Calculated properties

binary-encounter-Bethe (BEB) theory on G0W0 levels//ωB97X-D3(BJ) gives gaseous Si(SiCl3)Cl (name: chloro(trichlorosilyl)silicon) (remark: this method missed its lab check) a total electron-impact ionization cross section at the peak of 20.0 Å².
optB86b-vdW predicts that a bilayer of GaSe-type Ga2SSe (S-Ga-Ga-Se from the bottom) on PtSe2 in AbC BaaB stacking (sites lettered from the bottom, anions in capitals, strained to a common lattice) (remark: not checked against measurements; sensitive to the choice of valence shells) has an energy relative to AbC AccA stacking of -3.73 meV per unit cell and a spacing of the atomic planes bounding the van der Waals gap of 3.038 angstrom.
DFT (PBEsol) predicts that wurtzite-structure Al0.75Sc0.25N containing 8.33 at.% magnesium and 8.33 at.% titanium relative to total cations (stress-free, one quasi-random Al28Sc12Ti4Mg4N48 cell, uniform polarization reversal through the layered hexagonal structure) (remark: the same calculation in r2SCAN+rVV10 missed its lab check; real films switch at far lower fields) has an intrinsic coercive field from the maximum slope of the switching path, forward of 6.1 MV/cm and an intrinsic coercive field from max. dE/dP along the path, backward switching of 5.1 MV/cm.
r2SCAN+rVV10 gives one Zn atom on free-standing monolayer 1T-ZrS2 with two S vacancies, one in each face and as close as they can be (at the transition state for passing through) a shortest Zn–S interatomic distance of 2.52 angstrom.
PBE0-D3(BJ)//ωB97X-D3(BJ) gives the gas-phase reaction MoO2(OH)Br + H2O → MoO2(OH)2 + HBr (remark: the same calculation in ωB97M-V missed its lab check on activation energies) an enthalpy of the singlet transition state relative to the separated reactants at 298 K of 40.7 kJ/mol.
harmonic transition-state theory on optB88-vdW//rev-vdW-DF2 predicts that the surface step Ta(CH3)3Cl2* + H* → Ta(CH3)2Cl2* + CH4* on the Al-terminated Al3Ta(110) surface carrying 17.2 preadsorbed H per nm² (1.4 nm² cell) (remark: the same calculation in rev-vdW-DF2 missed its lab check on clean surfaces' barriers; the surface itself rearranges; the layer rearranges into a higher form than its reference, and a lower one may exist; the barrier may be too high, as the path starts above the reactants' lowest state; the search may have missed a lower arrangement of the layer; may include a further rebuilding of the surface; may be too fast, as any rise to the separated fragments isn't counted) has a log10 of the forward rate constant in site⁻¹ s⁻¹ at 200 °C and unit coverages of -16.9, a log10 of the forward rate constant in site⁻¹ s⁻¹ at 300 °C and unit coverages of -11.6 and a log10 of the forward rate constant in site⁻¹ s⁻¹ at 400 °C and unit coverages of -7.9.
RPBE ΔSCF on r2SCAN+rVV10 geometries predicts that a surface Mo atom (bonded to 10 Mo, and to O and C of the adsorbate; level with the adsorbate-free surface's top heavy atom; one of 2 alike) beside intact adsorbed Co(CO)3(NO) on clean Mo(110) (coverage 0.89 per nm²) (remark: its lab check passed, but had no case like this) has a binding energy of the Mo 3d5/2 photoemission line (zero at the Fermi level, calibrated using one measured line) of 227.84 eV and a Mo 3d5/2 relative binding energy (substrate line set to zero) of -0.06 eV.
r2SCAN on HSE06 geometries gives a pair made of Nb replacing Zr and the O self-interstitial (Nb_Zr–O_i) in monoclinic zirconium dioxide (charge 0, spin 1/2, about C1 symmetry, nucleus: Zr with 7 O at 2.06 to 2.30 Å, 3.13 Å from the atom with the most spin) (remark: this charge is never the stable one; the sign means little, as η is near 1) a ⁹¹Zr quadrupole coupling constant C_Q of 21.8 MHz.
LDA on PBEsol geometries gives Ta48Ti12N40 as a non-crystalline solid (melt-quenched) (remark: one sample is partly crystalline; a learned potential made the glass) a D(E_F) of 0.45 states/(eV atom).
HSE06 hybrid DFT predicts that a pair made of Na replacing Ca and a vacant F site (Na_Ca–Va_F) in α-calcium fluoride (in its lowest form at each charge) (remark: the supercell may bias an open shell's anisotropy; not checked against measurements) has a minimum dE_f/dε over defect orientations for biaxial tensile strain in the (001) plane, q = +1, E_F at the VBM of -56 meV/%, an upper bound over defect orientations of the formation energy change per unit tensile biaxial strain in the (001) plane, charge +1, Fermi level at VBM of 8 meV/%, a lowest slope of formation energy vs. tensile strain among defect orientations, uniaxial stress along [110], charge +1, Fermi level at the valence band maximum of -19 meV/% and an upper limit over orientations of the formation energy vs. tensile strain slope, uniaxial stress along [110], charge +1, Fermi energy at the valence band edge of 11 meV/%.
ωB97M-V/C-PCM//B3LYP-D4 gives the aqueous cleavage of the Si-O bond of Si(CH3)(OH)2-OSi(OH)3 (a cluster model of a low-k organosilicate) by two HF (3 further explicit waters, etchant at 1 mol/L, its parts already together, associative path) (remark: this method missed its lab check; in ωB97M-V/SMD it lies below a neighboring minimum, so is no barrier from that side) a ΔG‡ of TS2 (Si–O scission with 2 H transfers, 25 °C) measured from the separated reactants of 55.0 kJ/mol.
r2SCAN molecular dynamics gives the recoil ejection of NH from the surface of GaN(10-10):OH,H (OH on each top Ga, H on each top N) (kick along the outward normal to the group NH as a whole, which has 3 N-Ga bonds to the surface and whose N lies 2.22 Å below the highest atom, 0.99 nm² cell at 0 K, one trajectory after a recoil of 8.318 eV) a largest displacement of any substrate atom when the NH fragment breaks free of the surface of 1.22 angstrom.